Simulation summary

According to HSE06, a Ca substitutional on Zr adjacent to an O vacancy in monoclinic ZrO₂ (No. 14) (remark: the host may rearrange around Ca_Zr–v_O(+2); a lower state of Ca_Zr–v_O(+2) may be missing; the host may rearrange around Ca_Zr(0)) has a pair binding energy (energy released on pairing) for Fermi level at the host's own trapped hole's level of 0.86 eV.
At the r2SCAN with HSE06 band edges level, a Li vacancy in Li₈N₂Se (No. 109) (4a site, fractional coordinates 0, 0, 0.42, growth limit where the defect forms most readily) (remark: further charges may be stable) shows a defect formation enthalpy with the Fermi energy at midgap of 0.43 eV.